compound; space group; theory; energy of mixing from Si5C and Si5Ge in the P3m1 structure [meV/atom]
monoclinic Si10GeC; Cm, no. 8; hybrid DFT (HSE06); -1.169